Computed values

Calculations on Ir4Sb3AsTe4 [P1] with DFT-HSE06 yield a volumetric mass density of 11.16 g/cm³, an average nearest-neighbour interatomic distance of 2.605 Å, a cell parameter a of 6.344 Å, a lattice parameter b of 6.347 Å, a c of 6.357 Å and an As–neighbour distance averaged over the 4 closest atoms of 2.584 Å. With DFT-r2SCAN, we obtain for intermetallic ZrSc<sub>2</sub>Ir<sub>6</sub>Co<sub>3</sub> [C2/m, monoclinic] a volumetric mass density of 14.14 g/cm³, an average nearest-neighbour interatomic distance of 2.718 Å, a cell parameter a of 9.337 Å, a lattice parameter b of 5.642 Å, a c of 6.754 Å and a conventional unit cell angle β of 93.79 deg. Calculations on Mn2Pd12BiSb [I4/mmm] with DFT-r2SCAN yield a volumetric mass density of 11.25 g/cm³, an average nearest-neighbour interatomic distance of 2.782 Å, a cell parameter a of 5.656 Å, a c of 15.85 Å, a Bi–neighbour distance averaged over the 12 closest atoms of 2.863 Å and a Sb–neighbour distance averaged over the 12 closest atoms of 2.841 Å. With rVV10, we obtain for Ag6Cu3Al2Sn4 [C2/m] a volumetric mass density of 7.521 g/cm³, an average nearest-neighbour interatomic distance of 2.768 Å, a cell parameter a of 12.96 Å, a lattice parameter b of 4.276 Å, a c of 12.60 Å and a conventional unit cell angle β of 120.2 deg.